Simulation summary

[DFT-PBEsol] Mg2Sc3Pd3 (No. 193), neutral Sc monovacancy, 32-atom cell: density of states N(E) averaged over approximately EF ± 0.4 eV = 0.755 states/eV per atom
[HISS] HfZr4Ag (P4/mmm): calculated band-gap energy = 0.00 eV
[rMS-RPBEl] Fe3Pt4Cu (P4/mmm), Mn substituting for Fe (site 2 of 2), 8.33% Mn: density of states N(E) averaged over approximately EF ± 0.4 eV = 0.685 states/eV per atom, spin polarisation of the electronic states near the Fermi level = -30.70 %, total spin magnetic moment of the cell = 42.74 Bohr magnetons, maximum local spin moment = 3.652 Bohr magnetons
[DFT (LDA)] Ca4BiTe2I (No. 139), (100) face, 6.3 Å film: ionization energy = 4.71 eV
[optB88-vdW] Ba2TiMoO6 (No. 139), Cl on the O site, 1 in 18 (remark: doubtful: it includes the strain energy of another functional's geometry): substitution energy = 3.81 eV
[DFT-PBEsol] Ta3C2 (No. 166), (11-20) face, 10.9 Å film: electron work function = 3.77 eV
[DFT-HSE06] Mg3Gd2Ni2 (Cmmm), (110) surface, 7.6 Å film: calculated band-gap energy = 0.00 eV
[optB88-vdW] BaSrAg2Zn2 (No. 164), (11-20) face, 6.9 Å film (remark: doubtful): density of states N(E) averaged over approximately EF ± 0.2 eV = 0.616 states/eV per atom
[MACE-MPA-0 (machine-learned potential)] In2GaTe3 (C2/m): formation energy from the elements = -0.30 eV/atom
[SCAN+rVV10] FeCo5Ga6 (No. 12): density of states N(E) averaged over approximately EF ± 0.4 eV = 0.370 states/eV per atom
[SevenNet-l3i5 (machine-learned potential)] PtPd14Bi (No. 38), neutral Pt antisite on the Pd site (site 7 of 7), 32-atom cell, from the pure elements: formation energy E_f = 0.01 eV
[DFT-r2SCAN] B3N2As (P3m1), neutral B-on-As antisite (site 2 of 2), 48-atom cell, from the pure elements (remark: doubtful): formation energy E_f = -3.47 eV
[DFT-PBEsol] Ca3Ga2O6 (No. 139): bulk elastic modulus = 135 GPa
[HSEsol] MnNi5 (No. 65), (010) face, 10.5 Å film: calculated band-gap energy = 0.00 eV
[DFT-r2SCAN] SrAg2GaSn (No. 44), (010) face, 6.7 Å film: surface energy γ = 0.78 J/m2
[DFT-r2SCAN] NbRuAu (No. 63): average volume per atom = 16.3 Å³ per atom